Calculated properties

With HSE06 on r2SCAN geometries, we obtain for GaAs (F-43m) with Si on 6.25% of the As sites (1.4×10²¹ cm⁻³) (periodic array of neutral dopants, at the undoped r2SCAN lattice, no spin-orbit coupling) (remark: this method missed its lab check) an energy upshift ΔE of the fundamental absorption edge of 0.627 eV, a hole optical effective mass of 0.416 mₑ and a bare plasma frequency ω_p of 2.13 eV.
Calculations on an O vacancy (charge +1; the missing O was bonded to 1 In and 3 Zn; nearest metals In at 2.2 Å, Zn at 2.4 Å, Zn at 2.5 Å, Zn at 2.6 Å and Zn at 3.3 Å) in amorphous ternary oxide containing indium and zinc in a mole ratio of 1 to 2 with HSE06 on r2SCAN geometries (remark: not checked against measurements; a learned potential made the glass; the structure isn't a minimum in HSE06; it may ionize in a larger cell; this form is never the stable one in HSE06) yield a standard deviation of the complete electron paramagnetic resonance line shape from hyperfine coupling to indium, gallium and hydrogen nuclei of 406.4 mT, an RMS field spread σ_B of the whole In, Ga and H EPR hyperfine pattern about its center of gravity (largest single-nucleus contribution excluded) of 4.6 mT and a spin participation ratio (as a fraction of a cell of about 160 atoms) of 0.032.
Calculations on MgCu2 (Fd-3m) (r2SCAN structure) with HSE06 hybrid DFT yield a resistivity–mean free path product, constant-λ approximation of 7.73 ×10⁻¹⁶ Ω m².
Calculations on cleavage of free Al(NCO)2⁺ into Al(NCO) and NCO with the charge remaining on Al(NCO) with ωB97M-V//ωB97X-D3(BJ) (remark: not checked against measurements) yield a ΔE_diss(0 K) of 4.76 eV.
With r2SCAN meta-GGA, we obtain for substitutional As (As_{C}) in cubic diamond (C) (net spin moment: 0 μB for charge +1, 1 μB for charge 0) (remark: the carrier changes its orbital on the way; depends on the cell's size; from an extrapolated curve; such barriers missed their lab check, and real ones can be far lower) a height of the crossing point above the initial-state minimum in the configuration coordinate diagram, electron capture at q = +1 of 0.00 eV.
Calculations on the etch step (*N)3Si(NH2) + HF(g) → (*N)3SiF + NH3(g) (HF replacing NH2) on β-Si3N4(10-10) with 4.5 NH2 and 4.5 NH per nm² (1.32 nm² cell) with HSE06-D3(BJ)//r2SCAN+rVV10 with a ωB97M-V cluster correction (remark: not checked against measurements) yield an E_ads of the reactant (negative if bound) of -0.76 eV, a relative energy of the separated products (separated reactants = 0) of -0.97 eV, an energy change on forming the adsorbed products from the separated reactants of -1.38 eV and an E_des of the gaseous product of 0.42 eV.
With RPBE, we obtain for the asymmetric (1 2 -5)/(-1 1 -4) interface between Os2Al3-type Ru2Al3 grains misoriented by 50° (remark: not checked against measurements) a GB energy of 1.54 J m-2.
Calculations on a single Cu adatom on TiN(111), with a full layer of O in the places of the next N, and H on one O in three with r2SCAN+rVV10 (remark: the adatom is only metastable, as it can react with the surface; an idealized termination) yield a d_min(adatom–O) at the saddle point of the lowest-energy hopping path of 1.89 angstrom, a height h at the TS of the most favorable hop, above the top atom of the clean surface of 0.59 angstrom, a Bader charge at the saddle point of the lowest-barrier hop of 0.25 e and an abs(m_s) of the adatom from Hirshfeld partitioning, saddle point of the lowest-barrier hop of 0.54 Bohr magnetons.